Simulation summary

Task: estimate the r2SCAN+rVV10 result for the reaction [C2H3O2]* + Ru(tmm)(CO)3 → [C2H3O2]Ru(tmm)(CO)2* + CO (Ru(tmm)(CO)3 = tricarbonyl(trimethylenemethane)ruthenium) at a full inhibitor layer of acetic acid (bound by AcOH + OH* → C2H3O2* + H2O; 3.4 per nm²) on amorphous WO3 with 4.1 OH per nm² (a model of tungsten's native oxide) (1.46 nm² cell) (remark: an unconfirmed saddle; one patch of a glass that a learned potential made).
Answer: Bader charge of the reacting O atom at the transition state -1.21 e, Bader charge of the reacting Ru atom at the transition state 0.89 e and Bader charge of the reacting C atom at the transition state 1.16 e